DFT results

rev-vdW-DF2 gives the (1 1 0) face of Ca3AgIn2 in No. 123 (13.1-Å-thick slab) a work function of 3.40 eV.

DFT-PBEsol gives RuPtAl4 in No. 166 a formation energy of -0.56 eV per atom.

DFT-PBEsol gives In3P2Sb in No. 8 a volume of 28.2 Å³ per atom.

vdW-DF2 gives the (10-10) face of SrAu6Si in No. 166 (3.9-Å-thick slab) a calculated band gap of 0.00 eV.

HSEsol gives a neutral N interstitial in VMoPt4Si6 in Pm (24-atom cell) a density of states within about 0.4 eV of the Fermi level of 0.123 states/eV per atom, a spin polarisation near the Fermi level of -5.99 %, a net spin moment of the cell of 0.749 μB and a largest spin moment on one atom of 0.661 μB.

BEEF-vdW gives Cu substituting for Pt in Nb6PtAg in Pm-3 (1 in 4) a density of states within about 0.4 eV of the Fermi level of 1.095 states/eV per atom.

DFT-HSE06 gives a Sn atom occupying an In lattice site in cadmium indium selenide in No. 141 (1 in every 8 substituted) a calculated widest gap near the Fermi level of 0.530 eV and a calculated gap between filled and empty levels of 0.000 eV. In the lab, undoped CdIn2Se4 (phase not stated) shows a band gap of 1.55 eV (298 K).

DFT-r2SCAN gives the (11-20) face of SrGeTeO6 in No. 149 (7.6-Å-thick slab) an electron affinity of 4.87 eV.

rVV10 predicts that an atomically thin sheet of CaO4Cl2 in No. 68 (N = 2 layers) has an electron affinity of 2.50 eV.

HISS predicts that the (0 1 0) face of Ru2AgCu3 in No. 38 (7.5-Å-thick slab) has a calculated band gap of 0.00 eV.

DFT-PBEsol predicts that a neutral Al-on-Mg antisite defect (next to 11 Al and 1 Mg) in Mg3Al13 in No. 38 (32 atoms per supercell) (remark: doubtful: the k-mesh, or the interpolation on it, may be too coarse) has a density of states within about 0.4 eV of the Fermi level of 0.354 states/eV per atom.

optB88-vdW predicts that the (1 0 1) face of BaRuP in No. 129 (14.9-Å-thick slab) (remark: doubtful: it includes the strain energy of another functional's geometry) has a surface energy of 0.98 J/m².

PET-OMat-S (machine-learned potential) gives Ag2SiS3 in Cmc21 a volume of 21.8 Å³ per atom.

rVV10 gives a Ge atom occupying an In lattice site (next to 5 Te) in In4SSe2Te3 in No. 8 (1 in every 12 substituted) a lattice constant a of 7.236 Å, a lattice constant b of 4.104 Å, a lattice constant c of 19.87 Å, a mean distance from the doped site to its 5 nearest neighbours of 2.946 Å and a change in volume per atom of -2.333 %.

DFT-HSE06 predicts that the (0 1 0) face of CuBSSe in No. 9 (14.4-Å-thick slab) has a calculated smallest direct gap of 2.421 eV.

WC predicts that the (1 1 0) face of MgSc2Co in No. 123 (8.8-Å-thick slab) has a work function of 3.00 eV.

DFT-HSE06 gives PtIn5 in No. 140 a calculated band gap of 0.00 eV.

DFT (LDA) gives a Bi atom occupying a Sn lattice site (site 1 of 2) in PbSn3Te4 in No. 65 (1 in every 12 substituted) a substitution energy of 0.69 eV.

DFT-HSE06 gives a Ni atom occupying a Hf lattice site in Th3P4-type hafnium(IV) nitride (1 in every 12 substituted) (remark: doubtful: the moment doesn't fit the electron count, so bands are partly filled on this k-mesh) a calculated widest gap near the Fermi level of 0.423 eV, a calculated gap between filled and empty levels of 0.000 eV, a net spin moment of the cell of 1.25 μB and a largest spin moment on one atom of 1.381 μB. As measured, undoped Hf3N4 (cubic Th3P4 type, I-43d) has a band gap of 1.8 eV (nearly direct; spectroscopy combined with theory, soft X-ray spectroscopy).

DFT-r2SCAN gives the (0 1 0) face of zinc metatitanate in No. 36 (6.8-Å-thick slab) a surface energy of 0.59 J/m².

DFT-r2SCAN gives a Cu atom occupying a Ni lattice site in YbNi4Cd in No. 216 (1 in every 16 substituted) (remark: doubtful; 4f moments left out) a net spin moment of the cell of 5.002 μB.

DFT-HSE06 predicts that the (10-11) surface of NaMnCl3 in R-3 (10.8 Å film) has an ionization energy of 6.96 eV.

r²SCAN+rVV10 predicts that a neutral Zn-on-Zr antisite defect in ZrCoZnIn in No. 216 (32-atom simulation cell, with respect to the elemental phases) has a formation energy of 1.31 eV.

PET-OMat-S (machine-learned potential) gives a neutral Al vacancy (5-fold site) in La2CuGa4Al3 in P-4m2 (30-atom cell, from the pure elements) a formation energy of 0.27 eV.